Calculated properties

With r2SCAN+rVV10, we obtain for perovskite SrTiO₃ with 1 Zn and 2 Ta both substituting for Ti per 4 formula units (lowest-energy config. found, stress = 0, SG P1, pseudocubic a ≤ b ≤ c) (remark: this method missed its lab check; functionals disagree on whether it's polar; the cell is polar, so this may be a frozen ferroelectric's response; omits the quantum motion that keeps real SrTiO3 non-polar) a soft-mode frequency along a of 22 cm-1, a soft-mode frequency along b of 22 cm-1, a soft-mode frequency along c of 22 cm-1, a soft-mode share of the ionic permittivity along a of 0.89, a soft-mode share of the ionic permittivity along b of 0.10 and a soft-mode share of the ionic permittivity along c of 0.71.

With GGA-PBEsol, we obtain for TiO₂:Al (rutile, 2 Al_Ti + 1 V_O in 8 f.u.) ((001) film, biaxial strain ε = 0%, minimum-energy configuration among those sampled, Cm space group, ideal rutile coordinates with a ≤ b) (remark: the same calculation in r2SCAN+rVV10 missed its lab check; r2SCAN+rVV10 missed a lab check of how strain shifts anatase's soft mode; undoped rutile TiO2 comes out much too soft) a soft-mode frequency along a of 264 cm-1, a soft-mode frequency along b of 264 cm-1, a soft-mode frequency along c of 129 cm-1, a soft-mode share of the ionic permittivity along a of 0.17, a soft-mode share of the ionic permittivity along b of 0.17 and a soft-mode share of the ionic permittivity along c of 0.41.